Simulation summary

## Ca5Si2N6(110) surface [C2/c]
r²SCAN results
E_surf: 1.2 J m⁻²

## Na2Sn4O9 [P-3c1]
HSE results
computed minimum direct band gap: 3.53 eV

## LaIr2Zn2 [I4/mmm]
r2SCAN, intrinsic part, bands filled at 300 K results
spin-Hall conductivity (SHC) at the r²SCAN level: 286 ħ/e S/cm
σ_SH (r2SCAN, spin ∥ spin current): 202 ħ/e S/cm

## Cu2InAlTe4 [I-4]
r2SCAN+rVV10 results
computed band-gap energy: 1.0 eV

## CdBe4Te5 [I-4m2]
AMSET without the carriers' screening of phonons (r2SCAN's bands fitted to HSE06's, with spin-orbit coupling) results
relative contribution of polar optical phonons to electron scattering in the pure crystal at 900 K: 87 %
AMSET n-type PF_best/PF_worst at 900 K and the optimal doping for the best axis: 2.6
maximum n-type power factor along the best axis at 900 K (AMSET): 30.6 μW/(cm K²)
AMSET n-type conductivity at 900 K for n = 10¹⁹ cm⁻³: 28 S/cm
AMSET carrier mobility at an n-type doping level of 10¹⁹ cm⁻³ and T = 900 K: 17 cm2/V·s

## α-Cu3V2O8
r2SCAN+U with the gap of HSE06, with independent particles results
film k at 365 nm: 0.08
Re(ñ) of the film at 365 nm: 2.53

## KTb2CuTe4 [Cmcm]
HSE results
remark: with a line 84% as strong at 53 cm⁻¹
wavenumber of the most intense Raman band calculated with HSE06: 142 1/cm

## Ac3InS6 [Cmc21]
AMSET without the carriers' screening of phonons (r2SCAN's bands fitted to HSE06's, with spin-orbit coupling) results
relative contribution of polar optical phonons to electron scattering in the pure crystal at 900 K: 97 %
AMSET n-type PF_best/PF_worst at 900 K and the optimal doping for the best axis: 4.3
maximum n-type power factor along the best axis at 900 K (AMSET): 3.8 μW/(cm K²)
AMSET n-type conductivity at 900 K for n = 10¹⁹ cm⁻³: 2 S/cm
AMSET carrier mobility at an n-type doping level of 10¹⁹ cm⁻³ and T = 900 K: 1 cm2/V·s

## Mg2SnGeP4 [I-4]
r²SCAN results
aa component of the lattice thermal conductivity tensor at 300 K (BTE with r2SCAN force constants): 17.55 W m-1 K-1
b-axis lattice thermal conductivity at 300 K from the Boltzmann transport equation with r2SCAN: 17.55 W m-1 K-1
c-axis phonon thermal conductivity κ_ph at T = 300 K (Boltzmann transport equation, r²SCAN meta-GGA): 19.20 W m-1 K-1
phonon mean free path at 50% cumulative lattice thermal conductivity at 300 K (BTE, r2SCAN): 210.3 nm
isotopically pure average lattice thermal conductivity at 300 K (r2SCAN, BTE): 19.13 W m-1 K-1
four-phonon scattering fraction for heat-carrying modes at 300 K from the Boltzmann transport equation with r2SCAN: 6.4 %

## orthorhombic Ba2EuCu3O7
r²SCAN results
ρ_calc: 6.95 g/cc
formation energy with respect to competing phases: 1 meV per atom
cohesive energy E_c: 4.84 eV atom⁻¹
total DOS at the Fermi energy: 0.23 per eV per atom

## HgGa4As4Se [R3m]
HSE results
computed minimum direct band gap: 0.87 eV
ρ_calc: 5.93 g/cc
formation energy with respect to competing phases: 7 meV per atom

## Y4NiS3(111) surface [P2/c], without spin polarization
r²SCAN results
E_surf: 1.0 J m⁻²

## YAlGeO5(201) surface [Pbam]
r²SCAN results
ionization potential: 6.2 eV

## Mg2Si2AsP3 [C2]
r2SCANh results
computed minimum direct band gap: 2.03 eV
computed band gap in the presence of spin-orbit coupling: 2.02 eV
ρ_calc: 2.65 g/cc
formation energy with respect to competing phases: 3 meV per atom

## Hg2CdSeS2 [Cmc21]
r2SCAN+rVV10 results
ΔH_f: -0.4 eV atom⁻¹

## CuAlGeS4 [I-4]
r2SCAN+rVV10 results
net spin moment: 0.0 μ_B/atom

## GeSb2Se4 [R3m]
HSE results
computed band-gap energy: 0.3 eV

## Bi2Ru2O7 [Fd-3m], (331) surface
GGA-PBEsol results
E_surf: 1.1 J m⁻²

## Dy2O3 [Ia-3]
r2SCAN+rVV10 results
ΔH_f: -4.0 eV atom⁻¹
experimental value: formation enthalpy -3.8663 eV/atom (cubic, 298 K)

## La2CuSi [Amm2]
r²SCAN results
maximum on-site magnetic moment: 0.17 Bohr magnetons
net magnetization: 0.10 T
magnitude of the spin polarization at the Fermi level: 31 %
energy of the lowest non-ferromagnetic order relative to the ferromagnetic state: 10 meV per magnetic atom

## Cu2In2SeS3(11-1) surface [C2]
r2SCAN+rVV10 results
E_surf: 0.6 J m⁻²

## Cu2BeSnTe4 [I-4], temperature: 600, carriers: holes, doping: 19
AMSET, without screening, in r2SCAN with spin-orbit coupling results
AMSET hole drift mobility at T = 600 K: 128 cm2/V·s
thermoelectric power from AMSET for 10¹⁹ holes/cm³ at 600 K: 76 uV/K
(S²σ)_max for hole doping (AMSET, T = 600 K): 36.6 μW/(cm K²)

## Sc8C3N [R-3m]
r²SCAN results
mean imaginary relative permittivity ε″ due to interband transitions in the 800–2500 nm range: 16.8
mean absorption cross section per unit volume of a small sphere in water at wavelengths from 700 to 1350 nm: 7.6 μm² per μm³
mean absorption cross section per unit volume of a small sphere in water at wavelengths from 400 to 700 nm: 20.0 μm² per μm³

## CaTa2Ru3 [P-3m1], spin-orbit: if heavy
the Boltzmann equation for a metal (r2SCAN, scaled by Ziman's formula, with PBEsol's spin-orbit correction) results
r2SCAN Ziman electron-phonon resistivity at 77 K, SOC-corrected where applicable: 2.03 micro-ohm cm

## Ag2ZnSiTe4 [I-4]
HSE results
computed band-gap energy: 1.6 eV

## NbMo3 [Immm]
G₀W₀@r2SCAN results
G0W0 quasiparticle lifetime of electrons 2 eV above the Fermi level: 17.0 fs
electron IMFP at 2 eV (G0W0): 8.0 nm
electron IMFP at 5 eV (G0W0): 1.3 nm
quasihole lifetime at 2 eV from one-shot GW: 9.3 fs
hole IMFP at 2 eV (G0W0): 4.1 nm

## michenerite (BiPdTe)
Eliashberg theory (on r2SCAN's linear response, with PBEsol's spin-orbit correction) results
Sommerfeld coefficient γ (r2SCAN, SOC-corrected where applicable): 5.79 mJ/(mol K²)
superconducting transition temperature from anisotropic Eliashberg theory in r2SCAN, including any correction for spin-orbit coupling: 0.6 K
r2SCAN electron-phonon coupling constant λ including any spin-orbit correction: 0.46
r2SCAN-based isotropic Migdal–Eliashberg critical temperature corrected for spin-orbit interaction where applicable: 0.5 K
London magnetic penetration depth of the defect-free crystal (r2SCAN plus any SOC correction): 76 nm
coherence length ξ of the defect-free superconductor from r2SCAN, with any correction for spin-orbit interaction: 791 nm

## Co24Pt5 [I-43m]
r²SCAN results
shear modulus: 68 GPa
Young modulus: 185 GPa

## koutekite (Cu5As2)
r2SCAN+rVV10, from the optical spectrum results
intraband plasma energy ħω_p: 4.87 eV

## Fe2CuGe2 [Pmma]
r²SCAN results
ρ_calc: 7.88 g/cc
formation energy with respect to competing phases: 52 meV per atom
cohesive energy E_c: 4.19 eV atom⁻¹
total DOS at the Fermi energy: 0.28 per eV per atom

## Sc2IrGa [Fm-3m], (111) surface
r²SCAN results
E_surf: 1.4 J m⁻²

## Ba7Mo4O19 [C2/m]
HSE results
computed minimum direct band gap: 3.69 eV
ρ_calc: 6.16 g/cc
formation energy with respect to competing phases: 17 meV per atom